First-principles data

Task: estimate the r²SCAN result for HfZr3Se8 (C2/m).
Answer: Se-site bond length averaged over the 4 nearest neighbours 2.860 Å

Task: estimate the GGA-PBE result for LiAuSe2 (C2/c).
Answer: Se-site bond length averaged over the 4 nearest neighbours 2.655 Å

Q: What does GGA-PBEsol give for Cd3HgSe4 (Pm)?
A: The Se-site bond length averaged over the 4 nearest neighbours is 2.639 Å.

Task: estimate the r²SCAN result for Mg2Cd2CaZnSe6 (Cm).
Answer: Se-site bond length averaged over the 4 nearest neighbours 2.630 Å

Q: What does rev-vdW-DF2 give for Pb3SeO6 (P21/m) (remark: doubtful)?
A: The Se-site bond length averaged over the 4 nearest neighbours is 1.684 Å.

Q: What does GGA-PBEsol give for Li2SeO4 (Cmcm) (remark: doubtful)?
A: The Se-site bond length averaged over the 4 nearest neighbours is 1.667 Å.